Simulation summary

Formula & Space group & Case & Theory & Calculated band-gap energy [eV] \\
\hline
Li3BrICl & Cc & - & GW (G0W0@r²SCAN) & 7.01 \\
HfCrSi$_2$C$_4$ & #156 & keeping the HfMoSi$_2$C$_4$ lattice & HISS & 0.30 \\